Calculated properties

With r²SCAN, we obtain for Y4Zn2In5 in P2/m, No. 10 an Y 4d orbital occupancy per atom of 2.3, a centre of gravity of the occupied Y 4d states with respect to the Fermi energy of -1.88 eV, a Zn 3d orbital occupancy per atom of 9.9, a centre of gravity of the occupied Zn 3d states with respect to the Fermi energy of -7.41 eV, an In 5s orbital occupancy per atom of 1.2 and a centre of gravity of the occupied In 5s states with respect to the Fermi energy of -5.63 eV.
Calculations on MgAu3Al in Pmmm with r²SCAN yield a real part of the dielectric function at 633 nm of -20 and an imaginary permittivity ε″ at 633 nm of 15.